DFT results

Crystal, Symmetry, System, Theory, Remark, Result
Sc2Rh4Zn2B, "I4/mmm, No. 139", -, hybrid DFT (HSE06), -, average DOS within approximately ±0.4 eV of the Fermi level 0.293 states/eV per atom
La3Ga3Ge, "Imm2, No. 44", -, hybrid DFT (HSE06), -, average DOS within approximately ±0.4 eV of the Fermi level 0.563 states/eV per atom
Mg3Lu4Co2, "P2/m, No. 10", -, DFT (r2SCAN), -, average DOS within approximately ±0.4 eV of the Fermi level 0.783 states/eV per atom
Zr2Ir2SiGe, "Pmn21, No. 31", -, rev-vdW-DF2, -, average DOS within approximately ±0.4 eV of the Fermi level 0.555 states/eV per atom
Sc2Zr2Se3S3, "Pm, No. 6", -, SCAN, -, average DOS within approximately ±0.4 eV of the Fermi level 0.268 states/eV per atom
SnPtS3Te, "P3m1, No. 156", -, vdW-DF, doubtful: it relaxed to a cell whose proportions differ from the given one's by over 8%, average DOS within approximately ±0.4 eV of the Fermi level 0.401 states/eV per atom
La4Zn4SiGe3, "Imm2, No. 44", -, MGGAC, -, average DOS within approximately ±0.4 eV of the Fermi level 0.561 states/eV per atom
TiW2AlC2, "P63/mmc, No. 194", "substitutional silicon impurity at the aluminum site, 1 out of 8", DFT (r2SCAN), -, average DOS within approximately ±0.4 eV of the Fermi level 0.433 states/eV per atom
Hf3Ti5Si8, "Pm, No. 6", -, BEEF-vdW, -, average DOS within approximately ±0.4 eV of the Fermi level 0.384 states/eV per atom
W5Al2C3, "R-3m, No. 166", "substitutional rhenium impurity at the tungsten site (site 3 of 3), 1 out of 20", hybrid DFT (HSE06), "doubtful: the cells may differ in a second way, such as a distortion that only some of them made, so their differences needn't come from the stated change", average DOS within approximately ±0.4 eV of the Fermi level 0.418 states/eV per atom
Pd2In3, "P-3m1, No. 164", -, HSE12s, -, average DOS within approximately ±0.4 eV of the Fermi level 0.237 states/eV per atom
SrCa3Au4, P4/mmm, -, DFT (LDA), -, average DOS within approximately ±0.4 eV of the Fermi level 0.625 states/eV per atom
Ti2TaNbC4, Pmmm, "B substituting for C (next to 2 Ta and 4 Ti), 1 in 16", DFT (r2SCAN), -, average DOS within approximately ±0.4 eV of the Fermi level 0.271 states/eV per atom
La2CoSi, "R3m, No. 160", "substitutional yttrium impurity at the lanthanum site (site 1 of 2), 1 out of 14", hybrid DFT (HSE06), -, average DOS within approximately ±0.4 eV of the Fermi level 0.586 states/eV per atom
Sc4Hf4CoIr3Cu4, "P-43m, No. 215", -, BEEF-vdW, -, average DOS within approximately ±0.4 eV of the Fermi level 0.714 states/eV per atom
Fe2PtNi5, "R3m, No. 160", "substitutional ruthenium impurity at the iron site (next to 6 Fe and 6 Ni), 12.5% Ru doping", r2SCAN+rVV10, -, average DOS within approximately ±0.4 eV of the Fermi level 0.961 states/eV per atom; spin polarization around the Fermi energy -67.10 %; net magnetic moment of the simulation cell (spin only) 37.24 μB; largest atomic spin magnetic moment 3.063 μB
Ti3Ru2Cu, "P4/mmm, No. 123", -, hybrid DFT (HSE06), -, average DOS within approximately ±0.4 eV of the Fermi level 0.471 states/eV per atom
W3Ti5Si8, "Pmm2, No. 25", "neutral titanium vacancy (site 3 of 3), supercell size: 32 atoms", HISS+SOC, -, average DOS within approximately ±0.4 eV of the Fermi level 0.361 states/eV per atom
zirconium monosulfide, "P4/nmm, No. 129", "substitutional magnesium impurity at the zirconium site, 25% Mg doping", hybrid DFT (HSE06), -, average DOS within approximately ±0.4 eV of the Fermi level 0.196 states/eV per atom
V2Ru, I4/mmm, "Os substituting for Ru, 1 in 9", HSE03, -, average DOS within approximately ±0.4 eV of the Fermi level 0.602 states/eV per atom
TiTaO4, Cmm2, "Zr substituting for Ti (site 2 of 3), 1 in 6", hybrid DFT (HSE06), -, average DOS within approximately ±0.4 eV of the Fermi level 0.147 states/eV per atom; spin polarization around the Fermi energy 46.77 %; net magnetic moment of the simulation cell (spin only) 6 μB; largest atomic spin magnetic moment 0.824 μB
Ca2Ni4InSi3, "P-4m2, No. 115", "neutral silicon-on-nickel antisite (site 3 of 3), supercell size: 30 atoms", HSEsol, -, average DOS within approximately ±0.4 eV of the Fermi level 0.374 states/eV per atom
Pt2CuZn, "P4/mmm, No. 123", -, vdW-DF-cx, -, average DOS within approximately ±0.4 eV of the Fermi level 0.555 states/eV per atom
Zr3Fe, "Cmcm, No. 63", -, DFT (r2SCAN), -, average DOS within approximately ±0.4 eV of the Fermi level 1.184 states/eV per atom